Calculated properties

Q: What does MACE-MPA-0 (machine-learned potential) give for Mn2Pt5Zn (No. 55) (remark: without LO-TO splitting)?
A: The maximum zone-center phonon frequency (no LO-TO splitting) is 215 cm⁻¹.

Q: What does r²SCAN give for Au5Ag4Zn4 (No. 87)?
A: The enthalpy of formation is -0.13 eV/atom.

Q: What does rev-vdW-DF2 give for a neutral aluminum-site vacancy (4-fold site) in Al4Ta2C5 (No. 12) (33-atom supercell)?
A: The N(E) within ~0.4 eV of EF is 0.291 states/eV per atom.

Task: estimate the PBEsol result for Hf7NbIn4 (No. 8) (remark: doubtful: it relaxed to a cell whose proportions differ from the given one's by over 8%).
Answer: N(E) within ~0.4 eV of EF 0.781 states/eV per atom, G_Hill 48.63 GPa, VRH-averaged elastic modulus E 128.1 GPa, ω_max(Γ) of the simulation cell 181.5 cm⁻¹, ΔH_mix relative to Nb2In (Cmcm) and Hf2In (Cmcm) 0.389 meV atom⁻¹ and Poisson's ratio from the Hill-averaged bulk and shear moduli 0.318

Task: estimate the HSE06 result for AgCuCdGeSe4 (No. 82).
Answer: calculated widest gap in the density of states around EF 0.839 eV and calculated energy gap between occupied and unoccupied states 0.839 eV

Q: What does HSEsol give for the (11-20) surface of LaY4Se5 (No. 166) (6.1-Å-thick slab)?
A: The calculated VBM–CBM gap is 0.00 eV.

Q: What does r2SCAN+SOC give for a neutral interstitial nitrogen atom in Sc3Ag4Ge2 (No. 157) (27-atom host supercell, chemical potentials taken from the elemental phases) (remark: doubtful: it includes the strain energy of another functional's geometry)?
A: The formation energy is -0.46 eV.

Task: estimate the PBEsol result for the (11-20) surface of CaPdCuGa (R3m) (8.6 Å film).
Answer: surface formation energy 1.18 J/m2

Task: estimate the LDA result for the (101) surface of Ta4CoAl (No. 124) (7.8-Å-thick slab).
Answer: N(E) within ~0.2 eV of EF 1.047 states/eV per atom

Task: estimate the LDA result for TiCoNiZn (No. 216) (remark: doubtful: it includes the strain energy of another functional's geometry).
Answer: enthalpy of formation -0.41 eV/atom

Task: estimate the r²SCAN result for a neutral sulfur-site vacancy in La4Te3S (No. 166) (32-atom supercell).
Answer: average outward displacement of the defect's nearest neighbors 0.095 Å and max. displacement of host atoms 0.096 Å

Q: What does PBEsol give for Li substituting for Cu (6-fold site) in Cu4GaP10 (R3m) (1 in 8)?
A: The substitution energy E_sub is -0.47 eV.

Task: estimate the r2SCAN+SOC result for a carbon-on-sulfur substitution in V5S4 (No. 87) (1 out of 12) (remark: doubtful: it includes the strain energy of another functional's geometry).
Answer: substitution energy E_sub 2.21 eV

Task: estimate the optB88-vdW result for the (010) surface of TaW4Mo (P21/m) (8.9 Å film).
Answer: vacuum work function 4.94 eV

Q: What does r²SCAN give for the (110) surface of Ag2ClBr (No. 122) (6.4-Å-thick slab)?
A: The calculated VBM–CBM gap is 2.33 eV.

Q: What does HSE06 give for a lanthanum-on-barium substitution in Ba2RuN2 (No. 139) (1 out of 10)?
A: The substitution energy E_sub is -0.68 eV.